DFT results

compound  symmetry  functional  arithmetic mean of the Voigt and Reuss shear moduli [GPa]  E_VRH [GPa]
Ga3P2As  Imm2  DFT (LDA)  52.48  130.4